DFT results

ωB97M-V//ωB97X-D3(BJ) gives the formation of the CO⁺/IrH(CO)₃⁻ ion pair in electron collisions with free IrH(CO)₄ molecules (remark: not checked against measurements) a 0 K thermochemical threshold energy of 14.02 eV.

rev-vdW-DF2 predicts that COH(ads) → CO(ads) + H(ads) on NiSi(111) with mixed Ni/Si termination (remark: this method missed its lab check) has an activation barrier relative to the adsorbed reactant of 0.48 eV.

r2SCAN with semicore states predicts that an O atom (bonded to 4 In at 2.09 to 2.26 Å) in amorphous ternary oxide containing indium and zinc in a mole ratio of 1 to 1 (defect-free, quenched sample 4) (remark: such values missed their lab check; a learned potential made the glass) has a NQCC C_Q for ¹⁷O of -3.10 MHz.

HSE06 (partly with r2SCAN force constants) + T-matrix and Boltzmann transport predicts that the Al interstitial in bixbyite In₂O₃ (space group Ia3̄) (charge +3, no free-carrier scattering, 1e20 defects/cm³) (remark: the same calculation in r2SCAN missed its lab check on dopants that give free carriers; the defect's scattering is probably a little low) has a phonon thermal conductivity degradation (T = 300 K) of 34 % and a 1/κ_defective − 1/κ_pristine at 300 K of 40 m K/kW.

LAK on r2SCAN geometries predicts that a Zn atom (bonded to 5 O; 3.01 Å from the defect) at interstitial H (charge -1; as H on metal; nearest metals Zn at 1.8 Å, In at 2.0 Å, In at 2.4 Å, Ga at 2.7 Å and Ga at 2.7 Å) in amorphous InGaZnO₄ cooled from the melt at 3 K/ps (remark: such values missed their lab check; a learned potential made the glass; usually not the lowest form at this charge) has a zinc-67 quadrupolar coupling C_Q of -13.9 MHz.

LAK ΔSCF on r2SCAN geometries predicts that an O atom (neighbours Zn at 1.93 Å (which has 4 O), Zn at 1.96 Å (4 O), Zn at 2.00 Å (4 O), In at 2.29 Å (5 O); 2.48 Å from the defect) at an O vacancy (charge +2; the missing O was bonded to 1 In, 1 Ga and 2 Zn; nearest metals Zn at 2.1 Å, Zn at 2.1 Å, In at 2.4 Å, Ga at 2.6 Å and In at 3.0 Å) in amorphous phase of In-Ga-Zn-O with 2:1:3 cation stoichiometry (remark: not checked against measurements; a learned potential made the glass; without the cell's charged background, about 0.2 eV higher per unit of positive charge) has a XPS chemical shift ΔEb of the O 1s level relative to its mean in the defect-free film of 0.41 eV.

r2SCAN+rVV10 predicts that a free-standing Hf₀.₅Zr₀.₅O₂ slab (parent phase: monoclinic P21/c, orientation: (011), cation layers: 3) (Hf and Zr in alternate planes, bare) (remark: this method missed its lab check) has a relative change in interlayer spacing from the bulk value for cation layers 1 and 2 (layer 1 at the face with the higher vacuum level) of -6.5 % and a relative change in interlayer spacing from the bulk value for cation layers 2 and 3 (layer 1 at the face with the higher vacuum level) of -5.1 %.

CCSD(T)//ωB97X-D3(BJ) predicts that the gas-phase dissociative electron attachment e⁻ + PtS2 → PtS⁻ + S (remark: not checked against measurements) has a 0 K thermochemical threshold energy of 1.27 eV.